Calculated properties

GGA-PBEsol gives the (110) facet of tetragonal Ca4Al2N (I4_1/amd) (8.5 Å thick film) an E_surf of 0.97 J/m^2.
GGA-PBEsol gives the (10-10) facet of trigonal Fe3Co2Pt (P-3m1) (3.5 Å thick film) an E_surf of 2.40 J/m^2.
PET-MAD-S 1.6 (machine-learned potential) gives the (11-20) surface of Ru5Rh (P-6m2) (8.1 Å film) an E_surf of 3.35 J/m^2.
r²SCAN predicts that the (0001) facet of rhombohedral Sc4Rh2Ga (R-3m) (7.3 Å thick film) has an E_surf of 1.09 J/m^2.
GGA-PBEsol gives the (10-10) facet of trigonal Nb4V2C3 (P31m) (4.6 Å thick film) an E_surf of 3.26 J/m^2.
vdW-DF2 gives the (001) facet of tetragonal YRu4P2 (P4_2/mnm) (3.7 Å thick film) (remark: doubtful: it includes the strain energy of another functional's geometry) an E_surf of 1.61 J/m^2.
MEAM (force field) gives the (110) facet of monoclinic Pd7Al3 (C2/m) (11.6 Å thick film) an E_surf of 1.65 J/m^2.
GGA-PBEsol predicts that the (100) facet of tetragonal Zr2Ge (P4/nmm) (9.8 Å thick film) has an E_surf of 1.99 J/m^2.
r²SCAN predicts that the (010) facet of double perovskite Sr2ScSbO6 (P2_1/c) (5.7 Å thick film) has an E_surf of 1.35 J/m^2.
HSE predicts that the (001) facet of monoclinic cobalt metagermanate (CoGeO3) (C2/c) (7.4 Å thick film) has an E_surf of 1.29 J/m^2.
r²SCAN predicts that the (100) facet of tetragonal Mn2Zr2CGe2 (I4/mmm) (5.7 Å thick film) has an E_surf of 1.86 J/m^2.
HISS predicts that the (101) facet of tetragonal V3CoNi2 (P4/mmm) (9.8 Å thick film) (remark: doubtful: it includes the strain energy of another functional's geometry) has an E_surf of 3.26 J/m^2.
TM predicts that the (11-20) facet of trigonal TaMoSi2C4 (P3m1) (7.8 Å thick film) (remark: doubtful: it includes the strain energy of another functional's geometry) has an E_surf of 2.29 J/m^2.
PET-OMat-S (machine-learned potential) gives the (100) surface of YMn2Ge2 (I4/mmm) (5.8 Å film) an E_surf of 1.57 J/m^2.
HSEsol gives the (001) facet of tetragonal Pd4As (P-42_1c) (8.5 Å thick film) (remark: doubtful: it includes the strain energy of another functional's geometry) an E_surf of 1.71 J/m^2.
vdW-DF2 predicts that the (100) facet of tetragonal ScZrIn (I4mm) (6.6 Å thick film) (remark: doubtful: it includes the strain energy of another functional's geometry) has an E_surf of 1.05 J/m^2.
PET-OMat-S (machine-learned potential) gives the (110) facet of tetragonal NbAu (P4/mmm) (12.0 Å thick film) an E_surf of 1.70 J/m^2.
GGA-PBEsol gives the (110) surface of CaYPt2 (Fm-3m) (12.1 Å film) an E_surf of 1.04 J/m^2.
GGA-PBEsol gives the (001) facet of monoclinic Sc5S2 (C2/c) (6.2 Å thick film) an E_surf of 1.33 J/m^2.
r2SCAN+SOC predicts that the (110) facet of orthorhombic MgSc2In (Pmmm) (5.2 Å thick film) has an E_surf of 1.15 J/m^2.
MEAM (force field) predicts that the (101) facet of tetragonal Mn2Fe2Co3 (I4/mmm) (8.2 Å thick film) has an E_surf of 2.15 J/m^2.
HSE predicts that the (11-20) facet of rhombohedral CaZrP2 (R3m) (3.8 Å thick film) (remark: doubtful: it includes the strain energy of another functional's geometry) has an E_surf of 0.89 J/m^2.
GGA-PBEsol gives the (001) facet of orthorhombic YZn2Sn2 (Cmcm) (8.6 Å thick film) an E_surf of 0.98 J/m^2.
BEEF-vdW predicts that the (100) facet of tetragonal HfNbPd (P4/nmm) (6.8 Å thick film) (remark: doubtful: it includes the strain energy of another functional's geometry) has an E_surf of 2.24 J/m^2.
GGA-PBEsol gives the (110) facet of cubic WMn2Si (Fm-3m) (6.1 Å thick film) an E_surf of 2.98 J/m^2.
LDA predicts that the (001) surface of NbRhNi2 (Pmmn) (9.2 Å film) (remark: doubtful: it includes the strain energy of another functional's geometry) has an E_surf of 2.94 J/m^2.
PET-OMAD-S+D3(BJ) (machine-learned potential) gives the (100) facet of orthorhombic MgCdSSe (Pmn2_1) (8.3 Å thick film) an E_surf of 0.63 J/m^2.
GGA-PBEsol predicts that the (010) facet of monoclinic Na2HOBr (P2_1/m) (3.7 Å thick film) (remark: doubtful: this method may have relaxed the cell to another structure than the given one) has an E_surf of 0.29 J/m^2.
HSE predicts that the (100) facet of tetragonal Ba2Ag3Se2S2 (I4/mmm) (4.8 Å thick film) (remark: doubtful: it includes the strain energy of another functional's geometry) has an E_surf of 0.43 J/m^2.
GGA-PBEsol predicts that the (110) facet of tetragonal ordered Zr0.5Ti0.5Pd (P4/mmm) (13.0 Å thick film) has an E_surf of 1.73 J/m^2.
PET-OMAD-S (machine-learned potential) gives the (001) facet of orthorhombic MgScGa (Pnma) (12.4 Å thick film) an E_surf of 1.27 J/m^2.
r²SCAN gives the (100) surface of HoSF (P4/nmm) (5.6 Å film) (remark: doubtful: the cell isn't fully relaxed) an E_surf of 0.19 J/m^2.